Cd$_{6}$SSe$_{5}$ (No. 156), +3.38% shear deformation between [0001] and [11$\bar{2}$0] by PBE => E$_{strain}$ 1.351 meV/atom, shear component of the stress tensor 0.434 GPa
ordered AlTe$_{0.5}$Se$_{0.25}$S$_{0.25}$ (No. 6) by MACE-MPA-0 (machine-learned potential) => frequency of the lowest Γ-point optical mode (negative values denote imaginary frequencies) 33.14 1/cm